DFT results

Formula; Symmetry; experiment; Functional; Remark; Result
Hf3FeN; Cmcm; -; r2SCAN; -; "maximum atomic magnetic moment μ_max 1.62 μB; magnetization 0.00 T; absolute value of the spin polarization at EF 0.00 %; energy advantage of parallel spin alignment over the best alternative arrangement -62 meV per magnetic atom"
LaMo2O6; P-31m; -; r2SCAN; the magnetic order is undecided; "maximum atomic magnetic moment μ_max 0.88 μB; magnetization 0.28 T; absolute value of the spin polarization at EF 100 %; energy advantage of parallel spin alignment over the best alternative arrangement 3 meV per magnetic atom"
MgCr2O4; Fd-3m; ordered moment 2.63 μB (for Cr, 4.2 K); r2SCAN; -; "maximum atomic magnetic moment μ_max 2.41 μB; magnetization 0.00 T; energy advantage of parallel spin alignment over the best alternative arrangement -38 meV per magnetic atom"
ErFe6Al6; Immm; -; r2SCAN; "4f moments left out; the magnetic order is undecided"; "maximum atomic magnetic moment μ_max 2.31 μB; magnetization 0.77 T; absolute value of the spin polarization at EF 1 %; energy advantage of parallel spin alignment over the best alternative arrangement 3 meV per magnetic atom"
Ta4FeSi; P4/mcc; -; r2SCAN; -; "maximum atomic magnetic moment μ_max 1.58 μB; magnetization 0.00 T; absolute value of the spin polarization at EF 0.00 %; energy advantage of parallel spin alignment over the best alternative arrangement -18 meV per magnetic atom"
VMo2O8; C2/m; -; r2SCAN+rVV10; the magnetic order is undecided; "maximum atomic magnetic moment μ_max 0.73 μB; magnetization 0.08 T; absolute value of the spin polarization at EF 100 %"
CoMo3Sb4O4F36; P1; -; r2SCAN+rVV10; the magnetic order is undecided; "maximum atomic magnetic moment μ_max 1.18 μB; magnetization 0.05 T; energy advantage of parallel spin alignment over the best alternative arrangement 0.0 meV per magnetic atom"
Fe5B6; Cmmm; -; r2SCAN+rVV10; -; "maximum atomic magnetic moment μ_max 1.88 μB; magnetization 1.22 T; absolute value of the spin polarization at EF 45 %; energy advantage of parallel spin alignment over the best alternative arrangement 8 meV per magnetic atom"